DFT results

According to DFT-r2SCAN, rocksalt scandium mononitride has a Poisson's ratio (Hill average) of 0.188, a longitudinal speed of sound in a polycrystal of 10.14 km/s, a transverse speed of sound in a polycrystal of 6.283 km/s and an elastic Debye temperature of 914.4 K. When it is measured, the Debye temperature is 721 K.